Computed values

| compound | symmetry | method | remark | E<sub>mix</sub> (ref. Zn<sub>2</sub>Sn<sub>2</sub>PAs<sub>3</sub> and Zn<sub>2</sub>Sn<sub>2</sub>NAs<sub>3</sub>, both C2) [meV per atom] |
|---|---|---|---|---|
| Zn4Sn4PNAs6 | P1 | PBEsol+D3(BJ) | doubtful: it includes the strain energy of another functional's geometry | 13.79 |